Calculated properties

1. (11-20) GePb3C3Sn surface (P3m1), 9.9 Å thick film: DFT-PBEsol electron affinity 4.55 eV
2. Hf4Ti3N7 (R-3m), O at the N position (O_N) (site 1 of 4), dopant: O, 3.57%: DFT-PBEsol density of states within about 0.4 eV of the Fermi level 0.343 states/eV per atom
3. (11-20) ordered Cd0.25Hg0.25Zn0.5S surface (P3m1), 7.9 Å thick film: HSE06@PBE electron affinity 3.86 eV
4. ZrSnSe4 (P2/m), 2D slab, layer number N = 1: SevenNet-l3i5 (machine-learned potential) (remark: doubtful: it includes the strain energy of another functional's geometry) formation energy -0.83 eV/atom
5. ordered W0.25Mo0.75S2 (Pmm2), neutral antisite S on the Mo sublattice (S_Mo) (site 3 of 3), 24 atoms per supercell, pure elements as reference: PBE+D3(BJ) formation energy 5.93 eV
6. (10-10) hcp iridium surface (P63/mmc), 7.1 Å thick film: r²SCAN+rVV10 (remark: doubtful: it includes the strain energy of another functional's geometry) surface energy 2.79 J/m2
7. 2H-lead iodide, 2D slab, layer number N = 1: PBE0@PBE ionization potential 7.24 eV
8. (11-20) Zr2CN surface (R-3m), 4.9 Å thick film: DFT-PBEsol density of states within about 0.2 eV of the Fermi level 0.443 states/eV per atom
9. NiCu2Al4 (R3m), neutral antisite Ni on the Al sublattice (Ni_Al) (site 3 of 4), supercell of 28 atoms: DFT-r2SCAN density of states within about 0.4 eV of the Fermi level 0.438 states/eV per atom
10. (100) TiCu surface (Pnma), 5.2 Å thick film: DFT-PBE work function 3.52 eV
11. ordered Hf0.75Zr0.25N (Pmmm), neutral C at an interstitial site (C_i), supercell of 32 atoms: DFT-r2SCAN largest shift of a host atom 1.375 Å
12. ordered Al1.5In0.5O3 (Pc): DFT-PBEsol energy of mixing from In2O3 and Al2O3 in the Pbcn structure 29.76 meV/atom
13. Zr3CN2 (P-3m1), Ta at the Zr position (Ta_Zr) (next to 6 N), dopant: Ta, 16.7%: DFT-PBE (remark: doubtful: differences from other cells or methods may come from unequal k-meshes, smearings or other settings) density of states within about 0.4 eV of the Fermi level 0.304 states/eV per atom
14. MgSnGe4O6 (Pmm2): rVV10 formation energy -1.46 eV/atom
15. GeSb2SeTe3, Bi at the Te position (Bi_Te) (next to 3 Ge) in a sheet, site fraction 1/12: DFT-PBEsol (remark: doubtful) net spin moment of the cell 0.287 μB, largest spin moment on one atom 0.023 μB
16. CoNiAs2 (Pnnm), (001) surface, 3.6 Å film: CHGNet 0.3.0 (machine-learned potential) surface energy 0.81 J/m2
17. BaSnO2 (P21/c): HSE06@PBE theoretical band gap 2.17 eV
18. rock-salt scandium nitride (Fm-3m): BLYP (remark: doubtful: the gap is so narrow that the bands may be crossed or inverted) theoretical band gap 0.14 eV [experiment: band gap 0.9 eV]
19. (100) NaZnAs surface (P4/nmm), 10.3 Å thick film: PET-OMAD-S+D3(BJ) (machine-learned potential) surface energy 0.93 J/m2
20. (100) In2GaTe3 surface (Immm), 4.3 Å thick film: DFT-PBE work function 4.71 eV
21. MgHfB4 (Pmmm), Ag at the Mg position (Ag_Mg), site fraction 1/4: DFT-r2SCAN lattice constant a 3.123 Å, lattice constant b 3.507 Å, lattice constant c 5.355 Å, mean distance from the doped site to its 12 nearest neighbours 2.558 Å, change in volume per atom 0.776 %
22. (001) B1 yttrium nitride surface, 14.6 Å thick film: BLYP ionization potential 2.62 eV
23. Li2PbGeSe4 (I-4): HSE06@PBE theoretical widest gap near the Fermi level 1.252 eV, theoretical gap between filled and empty levels 1.252 eV
24. W2S3Se (P-3m1), neutral W vacancy (next to 3 S and 3 Se), 36-atom cell, from the pure elements: PBE+D3(BJ) formation energy 5.28 eV
25. (100) Si5C3Ge2 surface (C2), 3.8 Å thick film: DFT-r2SCAN work function 5.04 eV
26. Bi2Sb2SeTe5 (C2/m), sheet, 1 layer: rev-vdW-DF2 ionization potential 5.38 eV
27. (110) ordered PbS0.5Se0.5 surface (P4/mmm), 6.1 Å thick film: DFT-PBE mean distance to the nearest neighbour 2.748 Å, distance between the film's outermost nuclei 2.857 Å, shortest distance between two atoms 2.681 Å
28. YMn6Ge6 (P6/mmm): DFT-PBEsol magnetic moment 0.88 μB/atom
29. Y3AlN4 (R-3m), C substituting for N (next to 6 Y), 1 in 16: MACE-MPA-0+D3(BJ) (machine-learned potential) substitution energy 3.89 eV
30. (110) chalcopyrite silver gallium selenide surface, 4.3 Å thick film: DFT-PBE electron affinity 3.84 eV
31. (001) anatase-type tin dioxide surface (I41/amd), 10.4 Å thick film: DFT-PBEsol (remark: doubtful: it includes the strain energy of another functional's geometry) surface energy 1.69 J/m2
32. LaSi2NbO8 (I-4m2): DFT (LDA) (remark: doubtful: it includes the strain energy of another functional's geometry) formation energy -3.19 eV/atom